1. NbW2 (I4/mmm), -0.8% isotropic strain within the (001) plane: DFT (PBE) theoretical energy gap 0.00 eV